First-principles data

[r2SCAN meta-GGA] AgScSe2 in I41/amd, (001) surface (remark: perhaps lowered by a distortion): surface energy = 0.3 J/m2
[r2SCAN meta-GGA] tetragonal BiGa4Sb3 (001) surface in I-42m, tetragonal: surface energy = 0.7 J/m2
[r2SCAN meta-GGA] Ca2MgSiF2 in P63/mmc, (11-26) surface (remark: perhaps lowered by a distortion): surface energy = 0.7 J/m2
[r2SCAN meta-GGA] tetragonal Al2N4SnZn (111) surface in P-42m, tetragonal (remark: may be polar): surface energy = 2.3 J/m2
[r2SCAN meta-GGA] DyScSe3 in Pnma, (111) surface: surface energy = 0.7 J/m2
[r2SCAN meta-GGA] monoclinic ordered TlAgHg0.5Zn1.5As2Se6 (10-1) surface in C2, monoclinic: surface energy = 0.3 J/m2
[r2SCAN meta-GGA] trigonal Au3GdO6 (0001) surface in P-3, trigonal: surface energy = 0.7 J/m2
[r²SCAN+rVV10] hexagonal ISbW (20-21) surface in P63mc, hexagonal (remark: may be polar): surface energy = 0.4 J/m2
[GGA-PBEsol] monoclinic CsF2NbO2 (011) surface in Pc, monoclinic: surface energy = 0.4 J/m2
[r²SCAN+rVV10] 1T-MoS2 (10-11) surface (remark: perhaps lowered by a distortion): surface energy = 0.3 J/m2
[r2SCAN meta-GGA] orthorhombic LaO3Sc (101) surface: surface energy = 1.4 J/m2
[r2SCAN meta-GGA] tetragonal GeSn2 (210) surface in P42/ncm, tetragonal: surface energy = 0.8 J/m2
[r2SCAN meta-GGA] tetragonal BMn (001) surface in I41/amd, tetragonal: surface energy = 2.3 J/m2
[r2SCAN meta-GGA] monoclinic Cd2O8Te3 (001) surface in C2/c, monoclinic: surface energy = 0.3 J/m2
[r²SCAN+rVV10] tetragonal HoO4V (100) surface in I41/amd, tetragonal: surface energy = 0.8 J/m2
[r2SCAN meta-GGA] rhombohedral Ca2Mg2Zn15 (10-11) surface in R-3m, rhombohedral: surface energy = 1.0 J/m2
[r2SCAN meta-GGA] hexagonal GaMg2Zn3 (10-12) surface in P63/mmc, hexagonal: surface energy = 0.8 J/m2
[r²SCAN+rVV10] CuAu-I ordered In0.5Ga0.5As (001) surface in P-4m2, tetragonal: surface energy = 0.9 J/m2
[GGA-PBEsol] tetragonal Ru3ScTi2 (110) surface in P4/mmm, tetragonal: surface energy = 2.6 J/m2
[r2SCAN meta-GGA] rhombohedral GeO12Pb4Zr3 (11-26) surface in R3m, rhombohedral (remark: perhaps lowered by a distortion): surface energy = 1.0 J/m2
[r²SCAN+rVV10] monoclinic P4S6 (11-3) surface in P21/c, monoclinic: surface energy = 0.2 J/m2
[r2SCAN meta-GGA] orthorhombic Ca2O4Sn (001) surface in Pbca, orthorhombic: surface energy = 1.0 J/m2
[r2SCAN meta-GGA] V2CrMnSi in R3m, (01-18) surface (remark: may be polar): surface energy = 2.8 J/m2
[r²SCAN+rVV10] cubic O6Se2Si (111) surface in Pa-3, cubic: surface energy = 0.9 J/m2
[r2SCAN meta-GGA] trigonal AlLiSb2Sr (01-11) surface in P3m1, trigonal (remark: may be polar): surface energy = 0.4 J/m2
[r2SCAN meta-GGA] monoclinic Cs2GaORbS2 (010) surface in P21/c, monoclinic: surface energy = 0.3 J/m2
[r2SCAN meta-GGA] rhombohedral GeNi3O8 (0001) surface in R-3m, rhombohedral, ISPIN = 1: surface energy = 2.3 J/m2
[r2SCAN meta-GGA] rhombohedral Ca2Cu6Mg2Zn9 (02-21) surface in R-3m, rhombohedral: surface energy = 1.2 J/m2
[r²SCAN+rVV10] monoclinic ordered CdIn2SnAs0.25P3.75 (10-1) surface in Cm, monoclinic: surface energy = 0.8 J/m2
[r²SCAN+rVV10] tetragonal Al5LiSc2 (101) surface in I4/mmm, tetragonal: surface energy = 1.5 J/m2
[r2SCAN meta-GGA] monoclinic Ir2P10Pt3 (101) surface in Pc, monoclinic (remark: may be polar): surface energy = 1.6 J/m2
[r2SCAN meta-GGA] trigonal AuNi2Sb2Sc3Sn (10-11) surface in P3m1, trigonal, ISPIN = 1 (remark: may be polar): surface energy = 1.5 J/m2